Calculations on Cd5Se3Te2 [R3m] with r²SCAN+SOC yield a ΔHf of -0.66 eV atom⁻¹.